{"formula": "Co3CrP4", "sg": "Pm, monoclinic", "xc": "r²SCAN", "largest sphere-integrated spin magnetic moment [μB]": 0.73}